First-principles data

[HISS+SOC] CaPtH4(100) [Immm, orthorhombic], 9.6 Å film: calculated smallest direct gap = 2.552 eV
[HSE06] potassium hexafluoroarsenate(001) [C2/m, monoclinic], 8.4 Å film: calculated smallest direct gap = 8.541 eV